DFT results

rhombohedral Sc4PtZn2Ga (R-3m), Lu(Sc) (8-fold site), 1 in 16 | DFT (r2SCAN) | density of states N(E) averaged over approximately EF ± 0.4 eV 0.510 states/eV per atom
Mg2HfIn (P4/mmm), W substituting for Hf, 1 in 8 | DFT (r2SCAN) | density of states N(E) averaged over approximately EF ± 0.4 eV 0.396 states/eV per atom
tetragonal iron digermanide (I4/mcm), Ni(Ge), 1 in 16 | r2SCAN+rVV10 | density of states N(E) averaged over approximately EF ± 0.4 eV 0.449 states/eV per atom | spin polarization ratio near the Fermi energy -18.43 % | total spin moment ms of the cell 13.64 μB | maximum local spin moment 2.006 μB
tetragonal YNb2Al4 (I4/mmm), Nb(Al) (q = 0), 28-atom cell | optB88-vdW (remark: doubtful: the average over energy may be far from the value at the Fermi level itself, and can even change the other way) | density of states N(E) averaged over approximately EF ± 0.4 eV 0.627 states/eV per atom
orthorhombic LaOs2B2 (Fddd) | DFT (r2SCAN) | density of states N(E) averaged over approximately EF ± 0.4 eV 0.412 states/eV per atom
orthorhombic Pt7Cu5 (Pmm2), H(i) (q = 0), 36-atom cell | optB86b-vdW | density of states N(E) averaged over approximately EF ± 0.4 eV 0.726 states/eV per atom
V2P (Pnma), Hf substituting for V (13-fold site), 1 in 16 | DFT (r2SCAN) | density of states N(E) averaged over approximately EF ± 0.4 eV 0.719 states/eV per atom
Ta5Nb3C4 (Cm), neutral Ta vacancy (site 2 of 5), 36-atom cell | DFT (r2SCAN) | density of states N(E) averaged over approximately EF ± 0.4 eV 0.400 states/eV per atom
W3Mo3Ru7 (R3m), neutral Mo vacancy (next to 2 Mo and 6 Ru), 52-atom cell | optPBE-vdW | density of states N(E) averaged over approximately EF ± 0.4 eV 1.029 states/eV per atom
tetragonal Ti2Ir2Au (P4/mbm), Ir(i) (q = 0), 30-atom cell | r2SCAN+D3(BJ)+SOC | density of states N(E) averaged over approximately EF ± 0.4 eV 0.528 states/eV per atom
rhombohedral Mn3GeC (R-3m), Al(Ge), 1 in 7 | DFT (PBEsol) | density of states N(E) averaged over approximately EF ± 0.4 eV 0.755 states/eV per atom | spin polarization ratio near the Fermi energy -26.56 % | total spin moment ms of the cell 20.35 μB | maximum local spin moment 0.938 μB
trigonal Hf2Zr2TaS10 (P-3m1) | rVV10 | density of states N(E) averaged over approximately EF ± 0.4 eV 0.233 states/eV per atom
cubic Ba2RuIrGa6 (Fm-3m), Au(Ru), 1 in 4 | HISS | density of states N(E) averaged over approximately EF ± 0.4 eV 0.253 states/eV per atom
Ir2AuZn3 (Cmmm), neutral Au-on-Ir antisite, 24-atom cell | HISS | density of states N(E) averaged over approximately EF ± 0.4 eV 0.161 states/eV per atom
cubic Ba7Ca (Fm-3m), Hf(Ca), 1 in 4 | MS-PBEl (remark: doubtful: a missing or small moment may come from starting with too little spin, or none) | density of states N(E) averaged over approximately EF ± 0.4 eV 1.726 states/eV per atom
NbMo7 (R-3m), neutral B interstitial, 32-atom cell | DFT (PBEsol) | density of states N(E) averaged over approximately EF ± 0.4 eV 0.599 states/eV per atom